Task: estimate the r2SCAN+rVV10 shifted to the HSE06 gap result for monoclinic Sr$_6$As$_3$N [No. 14].
Answer: long-wavelength refractive index 2.71, high-frequency dielectric constant 7.32, RI at 589 nm 3.39, Δn(λ → ∞) 0.075, Δn(589 nm) 0.423 and direct absorption onset at α = 1 μm⁻¹ 1.46 eV

Q: What does DFT-r2SCAN give for orthorhombic Ti$_3$SbN [No. 63]?
A: The cell volume per atom is 15 A^3/atom.

Q: What does r2SCAN+rVV10 give for monoclinic AgPbPuSe$_3$ [No. 11]?
A: The calculated E$_g$ (direct) is 0.59 eV and the calculated band-gap energy (incl. SOC) is 0.43 eV.

Q: What does r2SCAN+rVV10 give for trigonal calcium perrhenate (CaRe$_2$O$_8$) [No. 164]?
A: The band gap pressure coefficient is -61.9 meV/GPa, the calculated dE_g/d ln V is 1.27 eV, the calculated hydrostatic deformation potential of the lowest direct gap (dE/d ln V) is 1.92 eV and the bulk modulus (K) is 20.5 GPa.